Simulation summary

Q: What does r2SCAN+D3(BJ)-ATM give for triclinic La$_{6}$Ge$_{2}$AsTe$_{3}$ (P-1)?
A: The average DOS within approximately ±0.4 eV of the Fermi level is 0.262 states/eV per atom.

Q: What does DFT (LDA) give for fluorite-type Sn$_{2}$Pt (Fm-3m)?
A: The average DOS within approximately ±0.4 eV of the Fermi level is 0.381 states/eV per atom.

Task: estimate the HISS result for the (110) surface of cubic CrRb$_{3}$H$_{6}$ (Fm-3m) (9.3 Å thin film).
Answer: ionization potential (IP) 5.42 eV

Q: What does DFT-HSE06 give for the (100) surface of tetragonal Au$_{2}$Sc$_{2}$Mg (P4/mbm) (7.6 Å thin film)?
A: The work function φ is 3.72 eV.

Q: What does DFT-HSE06 give for the (100) surface of tetragonal ZnNiHf$_{2}$N (P4/nmm) (10.2 Å thin film)?
A: The calculated band gap E$_{g}$ is 0.00 eV.

Task: estimate the PBEsol+D3(BJ) result for the (110) surface of monoclinic BeCsCl$_{3}$ (C2/m) (20.9 Å thin film).
Answer: EA 1.15 eV

Q: What does DFT-HSE06 give for a Te$_{Nb}$ center in fergusonite yttrium niobate (C2/c) (1-in-8 replacement)?
A: The ΔE$_{sub}$ is 7.83 eV.

Q: What does MACE-MPA-0 (machine-learned potential) give for the (11-20) surface of trigonal Al$_{2}$Pt$_{2}$LaMg (P-3m1) (8.8 Å thin film)?
A: The γ$_{surf}$ is 1.11 J/m2.